crystal & symmetry & system & theory & remark & result & measured \\
\hline
TiMn$_{3}$Ir$_{2}$Al$_{2}$ & P$\bar{4}$m2, no. 115 & Co dopant on a Mn site (14-fold site), substituted fraction x = 1/12 & PBEsol & doubtful & lattice constant a 4.164 Å; lattice constant c 5.900 Å; mean distance from the doped site to its 14 nearest neighbours 2.721 Å; change in volume per atom -0.317 % & - \\
Cu$_{3}$NiTe$_{4}$ & P$\bar{4}$3m, no. 215 & Se dopant on a Te site, substituted fraction x = 1/16 & r2SCAN & - & lattice constant a 5.752 Å; mean distance from the doped site to its 4 nearest neighbours 2.353 Å; change in volume per atom -1.075 % & - \\
alpha-Cu$_{3}$V$_{2}$O$_{8}$ & - & Be dopant on a Cu site (5-fold site), substituted fraction x = 1/6 & r2SCAN & - & lattice constant a 5.194 Å; lattice constant b 5.179 Å; lattice constant c 6.609 Å; mean distance from the doped site to its 5 nearest neighbours 1.867 Å; change in volume per atom -3.132 % & - \\
rock-salt YN & - & Ru dopant on an Y site, substituted fraction x = 1/16 & r2SCAN & - & lattice constant a 4.851 Å; mean distance from the doped site to its 6 nearest neighbours 2.376 Å; change in volume per atom -2.744 % & - \\
Sc4TiAs5 & I4/m & - & r2SCAN & - & lattice constant a 8.544 Å; lattice constant c 5.412 Å & - \\
α-Ga$_{2}$O$_{3}$ & - & - & HSE06 & - & lattice constant a 4.981 Å; lattice constant c 13.44 Å & a = 4.98, c = 13.43 Å (α) \\
Sr$_{3}$Zr$_{2}$RuO$_{9}$ & P4/mmm, no. 123 & Y dopant on a Sr site (site 1 of 2), substituted fraction x = 1/6 & r2SCAN & - & lattice constant a 4.062 Å; lattice constant c 12.28 Å; mean distance from the doped site to its 12 nearest neighbours 2.763 Å; change in volume per atom -0.668 % & - \\
U$_{2}$Ir$_{2}$Sn & P4/mbm, no. 127 & - & PBEsol & - & lattice constant a 7.579 Å; lattice constant c 3.490 Å & - \\